First-principles data

TaV₃Co₄Ge₄ in P1̄, no. 2 by DFT-PBEsol -> density of states within about 0.4 eV of the Fermi level 0.822 states/eV per atom, energy relative to the Pm order 0.217 meV/atom
SnHg2Zn3Te6 in C2 by TM -> density of states within about 0.4 eV of the Fermi level 0.290 states/eV per atom
Co₂PtPd₈ in C2/m, no. 12, in the unit cell of Co₂PtNi₈ by optPBE-vdW -> density of states within about 0.4 eV of the Fermi level 1.044 states/eV per atom, spin polarisation near the Fermi level -22.11 %, largest spin moment on one atom 1.753 μB
Co₄AlB in I422, no. 97, parallel spins by PBEsol+SOC -> density of states within about 0.4 eV of the Fermi level 1.157 states/eV per atom, largest spin moment on one atom 0.964 μB, largest orbital moment on one atom, in size 0.040 μB
LaFe4Al8 in I4/mmm, spins ferromagnetic by DFT (LDA) -> density of states within about 0.4 eV of the Fermi level 0.690 states/eV per atom, spin polarisation near the Fermi level -26.79 %, largest spin moment on one atom 1.414 μB
SnSi₅ in P3̄m1, no. 164 by LAK -> density of states within about 0.4 eV of the Fermi level 0.194 states/eV per atom
Ti₂CrPt₉ in P4/mmm, no. 123, ε_biax = -3% in the (110) plane by TM -> density of states within about 0.4 eV of the Fermi level 0.641 states/eV per atom, spin polarisation near the Fermi level 42.54 %, largest spin moment on one atom 3.078 μB
In₃TeSeS₂ in P1̄, no. 2, P1̄ ordering, 60% unlike pairs by DFT-PBEsol -> density of states within about 0.4 eV of the Fermi level 0.212 states/eV per atom, energy relative to the P-1 order with 80% unlike pairs 0.744 meV/atom
Cd₅SnSe₄Te₂ in Pmm2, no. 25 by DFT-r2SCAN -> density of states within about 0.4 eV of the Fermi level 0.236 states/eV per atom
Co₅B₂ in C2/c, no. 15 by HSE12s (remark: doubtful: the cell isn't fully relaxed) -> density of states within about 0.4 eV of the Fermi level 0.217 states/eV per atom, spin polarisation near the Fermi level -9.81 %, largest spin moment on one atom 2.021 μB
CaPd₄O₈ in R3̄m, no. 166, ε_biax = -1.5% in the (0001) plane by DFT (LDA) (remark: doubtful: the average over energy may be far from the value at the Fermi level itself, and can even change the other way) -> density of states within about 0.4 eV of the Fermi level 0.791 states/eV per atom
NiBi₂O₆ in P4₂/mnm, no. 136, NSP calculation by BEEF-vdW -> density of states within about 0.4 eV of the Fermi level 0.441 states/eV per atom